Computed values

rev-vdW-DF2 gives CH3CHOH on the Ru(0001) surface at a trimethylenemethane precoverage of 2.9 nm⁻² (1.02 nm² cell, tmm: trimethylenemethane) a nearest-neighbour C_ads–Ru_surf distance of 2.17 angstrom, a nearest-neighbour H_ads–Ru_surf distance of 1.92 angstrom, a nearest-neighbour O_ads–Ru_surf distance of 2.26 angstrom, a max. C-H bond length (adsorbate) of 1.16 angstrom, a length of the C–C bond in the adsorbed state of 1.53 angstrom and a C-O bond length of the adsorbed species of 1.50 angstrom.